{"formula": "C8H7BaNO5", "sg": "P-1", "xc": "r²SCAN+rVV10", "magnitude of e²qQ/h at the N site [MHz]": 3.99, "highest NQR transition frequency for N [MHz]": 3.34}
{"formula": "RbAuBr2Cl", "sg": "I4/mmm", "xc": "r²SCAN+rVV10", "magnitude of e²qQ/h at the Br site [MHz]": 408, "highest NQR transition frequency for Br [MHz]": 204, "electric field gradient (EFG) Vzz at chlorine nuclei [×10²¹ V/m²]": 19.6, "Cl quadrupolar asymmetry parameter ηQ": 0.00, "magnitude of e²qQ/h at the Cl site [MHz]": 38.8, "highest NQR transition frequency for Cl [MHz]": 19.4}
{"formula": "Ta2Ni3Ge", "sg": "P63/mmc", "xc": "DFT (r2SCAN)", "magnitude of e²qQ/h at the Ni site [MHz]": 2.36, "highest NQR transition frequency for Ni [MHz]": 1.27, "electric field gradient (EFG) Vzz at germanium nuclei [×10²¹ V/m²]": -1.95, "Ge quadrupolar asymmetry parameter ηQ": 0.00, "magnitude of e²qQ/h at the Ge site [MHz]": 9.24, "highest NQR transition frequency for Ge [MHz]": 1.54}
{"formula": "Nb2RuPtSn2", "sg": "I-42d", "xc": "DFT (r2SCAN)", "magnitude of e²qQ/h at the Ru site [MHz]": 12.2, "highest NQR transition frequency for Ru [MHz]": 3.67, "electric field gradient (EFG) Vzz at tin nuclei [×10²¹ V/m²]": -5.07, "Sn quadrupolar asymmetry parameter ηQ": 0.80}
{"formula": "Ba2Pd4GaSn3", "sg": "P-4m2", "xc": "DFT (r2SCAN)", "magnitude of e²qQ/h at the Ga site [MHz]": 0.933, "highest NQR transition frequency for Ga [MHz]": 0.466}
{"formula": "GdBiV2O8", "sg": "I-4m2", "xc": "DFT (r2SCAN)", "magnitude of e²qQ/h at the Bi site [MHz]": 99.4, "highest NQR transition frequency for Bi [MHz]": 16.6}
{"formula": "BaZrSe2S", "sg": "P4/mmm", "xc": "r²SCAN+rVV10", "magnitude of e²qQ/h at the Zr site [MHz]": 25.2, "highest NQR transition frequency for Zr [MHz]": 7.55, "electric field gradient (EFG) Vzz at selenium nuclei [×10²¹ V/m²]": -3.16, "Se quadrupolar asymmetry parameter ηQ": 0.66, "electric field gradient (EFG) Vzz at sulfur nuclei [×10²¹ V/m²]": -0.37, "S quadrupolar asymmetry parameter ηQ": 0.00}
{"formula": "CaGeWO6", "sg": "P-31c", "xc": "DFT (r2SCAN)", "magnitude of e²qQ/h at the Ge site [MHz]": 2.14, "highest NQR transition frequency for Ge [MHz]": 0.356, "electric field gradient (EFG) Vzz at tungsten nuclei [×10²¹ V/m²]": 11.5, "W quadrupolar asymmetry parameter ηQ": 0.00, "electric field gradient (EFG) Vzz at oxygen nuclei [×10²¹ V/m²]": 4.02, "O quadrupolar asymmetry parameter ηQ": 0.64}